Compound  Space group  Case  Theory  Result
R-phase bismuth iron oxide  -  biaxial ε_∥ = -1%, (112̄0) plane  HISS  CBM effective mass 1.49 m_0
ordered Ge₀.₂₅Sn₀.₇₅O₂  P2/m, no. 10  -  PET-OMat-S (machine-learned potential)  atomic volume 11.9 Å^3/atom